compound; symmetry; functional; heat of formation [eV per atom]; observed
infinite-layer NiLaO2; -; HSE; -2.46; -
alpha-Nb2C; Pnma; r²SCANh; -0.65; Nb2C (cph metal sublattice): formation enthalpy = -195 kJ/mol (298 K)
CePt; Cmcm; r²SCAN+rVV10, corrected for spin-orbit coupling; -1.11; formation enthalpy = -207.6 kJ/mol (298 K, high temperature calorimetry)
ilmenite BiNaO3; -; HSE; -1.10; -